First-principles data

Calculations on the initial uptake of bis(acetylacetonato)dicarbonylruthenium with no inhibitor on bare C54-TiSi2(001) surface relative to amorphous SiO2 (OH density 4.1 nm⁻²) (precursor partial pressure 10 Pa) with transition-state theory on r2SCAN+rVV10 (no better than guessing on published processes) (remark: this method missed its lab check on sticking probabilities; first steps on ideal surfaces, not a film's selectivity; one patch of a glass that a learned potential made; the slab has a lower form; this approach missed its lab check on selectivity; uptake on SiO2 is rough; uptake on TiSi2(001) may be too high) yield a log10 of the uptake rate on TiSi2(001) over that on SiO2 (250 °C) of 11.9 and a log10 of the uptake rate on TiSi2(001) over that on SiO2 (350 °C) of 10.4.